Simulation summary

We ran DFT (r2SCAN) on tetragonal TiMn3Ir2Al2 in P-4m2 and found that its N_3d(E_F) of Ti in states/(eV·Ti atom) is 0.79, its N_3d(E_F) of Mn in states/(eV·Mn atom) is 0.51, its N_5d(E_F) of Ir in states/(eV·Ir atom) is 0.35 and its N_3p(E_F) of Al in states/(eV·Al atom) is 0.29.